Simulation summary

hydrogenation of the surface acac ligand to Hacac* by N2H4*, leaving NH2NH*, on Ir(100), Hacac: acetylacetone (enol), acac: acetylacetonate
functional: harmonic transition-state theory on rev-vdW-DF2
remark: this method missed its lab check on barriers; the barrier may be too low, as DFT didn't follow the whole path
log10 of the forward rate constant in s⁻¹ (200 °C, per site at unit coverages): 5.8
log10 of the forward rate constant in s⁻¹ (300 °C, per site at unit coverages): 7.2
log10 of the forward rate constant in s⁻¹ (400 °C, per site at unit coverages): 8.1
log10 of the backward rate constant in s⁻¹ (300 °C, per site at unit coverages): 5.4

the reaction Rh(cyclo[C(CHCH3)CHCHCHCH])(chd)* → Rh(chd)* + cyclo[C(CHCH3)CHCHCHCH]* on Rh(100), chd: 1,3-cyclohexadiene
functional: harmonic transition-state theory on r²SCAN+rVV10//rev-vdW-DF2
remark: the same calculation in rev-vdW-DF2 missed its lab check on barriers; a bond is so stretched that an adsorbate may be little more than its pieces; an adsorbate's ring lies on the surface, and has nearly left its metal; the barrier may be far too high, as the path may not begin at the reactant's lowest pose; the path may not begin at the reactant's pose; DFT didn't follow the whole path
log10 of the forward rate constant in s⁻¹ (200 °C): 6.9
log10 of the forward rate constant in s⁻¹ (300 °C): 7.9
log10 of the forward rate constant in s⁻¹ (400 °C): 8.6

surface reaction CH3OH(ad) → CH3O(ad) + H(ad) on ethylbenzene-modified Mo(321) (1.2 molecules nm⁻²), 1.67 nm² cell, PhEt: ethylbenzene
functional: harmonic transition-state theory on optB88-vdW//rev-vdW-DF2
remark: the same calculation in rev-vdW-DF2 missed its lab check on clean surfaces' barriers
log10 of the forward rate constant in s⁻¹ (200 °C): 12.1
log10 of the forward rate constant in s⁻¹ (300 °C): 12.3
log10 of the forward rate constant in s⁻¹ (400 °C): 12.5
log10 of the backward rate constant in s⁻¹ (300 °C, per site at unit coverages): -4.9

the reaction Ru(dmpd)2* + H* → Ru(dmpd)* + Hdmpd* on Ru(0001) precovered with 5.0 H per nm², 1.59 nm² cell, Hdmpd: 2,4-dimethyl-1,3-pentadiene, dmpd: 2,4-dimethylpentadienyl
functional: harmonic transition-state theory on RPBE//rev-vdW-DF2
remark: the search may have missed a lower arrangement of the layer; only an estimate, as no saddle converged; may be too fast, as any rise to the separated fragments isn't counted
log10 of the forward rate constant in s⁻¹ (200 °C, per site at unit coverages): 3.6
log10 of the forward rate constant in s⁻¹ (300 °C, per site at unit coverages): 5.1
log10 of the forward rate constant in s⁻¹ (400 °C, per site at unit coverages): 6.2

bond scission of adsorbed Al(CH2CHCH2)(C2H5) that gives Al(C2H5)* and CH2CHCH2* on the Al-terminated (100) surface of NiAl
functional: harmonic transition-state theory on rev-vdW-DF2
remark: this method missed its lab check on barriers
log10 of the forward rate constant in s⁻¹ (200 °C): 10.9
log10 of the forward rate constant in s⁻¹ (300 °C): 11.2
log10 of the forward rate constant in s⁻¹ (400 °C): 11.4
log10 of the backward rate constant in s⁻¹ (300 °C, per site at unit coverages): 4.7